DFT results

| compound | space group | method | result |
|---|---|---|---|
| ZnPt<sub>5</sub> | #12 | r2SCAN | elastic constant (C11) 306 GPa; elastic constant (C12) 201 GPa; elastic constant (C13) 210 GPa; elastic constant (C22) 368 GPa; elastic constant (C23) 170 GPa; elastic constant (C33) 373 GPa |
| AlAgAu<sub>2</sub> | #123 | r2SCAN | resistivity times mean free path along worst axis 12.5 ×10⁻¹⁶ Ω m² |
| AuCa<sub>2</sub>Te | #63 | r2SCAN+rVV10 | formation energy -1.28 eV per atom |
| NpGaPbCl<sub>6</sub> | #163 | r2SCAN+U | calculated band gap 2.68 eV |